1. monoclinic Ag2In2S3O in Pm: SevenNet-l3i5 (machine-learned potential) (remark: doubtful: the cell and its end members may not have kept one structure) mixing enthalpy with respect to R-3m AgInO2 and R-3m AgInS2 42.47 meV/atom